When the strontium zinc sulfide Sr₂ZnS₃ in Pnma (-1.2% biaxial strain in the (001) plane) is calculated with PBE, the direction-averaged hole mass m_h (harmonic mean) is 0.634 mₑ, the strain energy is 2.208 meV/atom and the mean in-plane normal stress in the tension-positive convention is -1.135 GPa. When the magnesium zirconium oxide Mg₂ZrO₄ in Imma (+2% uniaxial strain along [010]) is calculated with PBEsol, the maximum first-shell O–neighbour separation r_max is 2.125 Å and the strain averaged over the two transverse directions is -0.610 %. We ran PBE on the zinc gallium silicide Zn₂GaSi in Fm3̄m (at 8 GPa) and found that its lattice parameter a is 6.239 Å, its volumetric mass density is 6.250 g/cm3, its average nearest-neighbor distance is 2.702 Å, its shortest center-to-vertex distance in the Zn coordination polyhedron is 2.702 Å, its maximum first-shell Zn–neighbour separation r_max is 2.702 Å and its ΔV/V_0 is -9.497 %. We ran PBE on intermetallic RuRh₂CoAl₄ in P4mm (-2.25% biaxial strain in the (001) plane, other dimensions held) and found that its near-Fermi-level density of states (DOS, window half-width ≈ 0.2 eV) is 0.286 states/eV per atom, its strain energy is 19.29 meV/atom and its mean in-plane normal stress in the tension-positive convention is -11.31 GPa.